First-principles data

* amorphous InGaZnO₄, O atom (neighbours Ga at 1.85 Å (which has 4 O), Zn at 1.97 Å (4 O), Zn at 1.98 Å (4 O); 6.16 Å from the defect) at an O vacancy holding one H (charge 0; as H on metal; the missing O was bonded to 3 In and 1 Zn; nearest metals In at 2.1 Å, Zn at 2.3 Å, In at 2.5 Å, In at 2.8 Å and Ga at 3.0 Å): LAK on r2SCAN geometries (remark: not checked against measurements; a learned potential made the glass; this form is never the stable one in HSE06) isotropic ¹⁷O hyperfine coupling -69.4 MHz, principal ¹⁷O hyperfine value (smallest in size) -58.8 MHz, principal ¹⁷O hyperfine value (middle in size) -59.1 MHz, principal ¹⁷O hyperfine value (largest in size) -90.3 MHz